Computed values

ωB97M-V//PBE0-D3(BJ) predicts that the gas-phase reaction Zr(OMe)4 + H2S → Zr(OMe)3(SH) + MeOH (remark: not checked against measurements) has a molar enthalpy of reaction, Δ_rH_m, at 298 K of 36.6 kJ/mol, a reaction Gibbs free energy at 298 K and 1 bar of 29 kJ/mol, a reaction Gibbs free energy at 500 K and 1 bar of 22 kJ/mol and a reaction Gibbs free energy at 700 K and 1 bar of 14 kJ/mol. optB88-vdW//r2SCAN+rVV10 gives MoO2Cl2 adsorbed on a full inhibitor layer of iodoethane (bound by EtI + H* → C2H5* + HI; 4.5 per nm²) on amorphous Al2O3 surface bearing 7.2 OH groups per nm² (1.11 nm² periodic slab model) (remark: not checked against measurements; one patch of a glass that a learned potential made; the slab has a lower form) a ΔE_ads for the molecularly adsorbed state (negative = stable) of -1.04 eV. PBE0-D3(BJ) on r2SCAN+rVV10 geometries gives the reaction Ga-O + HF → Ga-F + H-O of one molecule with one Ga-O bond in amorphous InGaZnO4 (at one 1.89 Å bond picked for a low product, with the attacked Ga bonded to 5 O, and the leaving O to 2 Ga and 1 Zn at angles of 96° and 149° to the bond) (remark: the same calculation in r2SCAN+rVV10 missed its lab check on reaction energies; a learned potential made the glass; other bonds change too; the search is unsure in glasses with a metal; the molecule falls apart with no barrier; the attacked bond doesn't fully break) a ΔrE relative to the infinitely separated molecule and glass, negative if exoergic of -1.34 eV. ωB97M-V/SMD//B3LYP-D4 predicts that the second transition state in the aqueous cleavage of the Si-N bond of Si(NH2)3-NHSiH3 (a cluster model of silicon nitride) by HF2⁻ with NH4⁺ (3 further explicit waters, etchant at 1 mol/L, its parts already together, associative path; at this point: H transfer) has a Si-N WBO (bond to leaving group) of 0.58, a partial charge on the central Si from IAO population analysis of 1.77 e and an IAO partial charge of the leaving nitrogen atom of -1.06 e.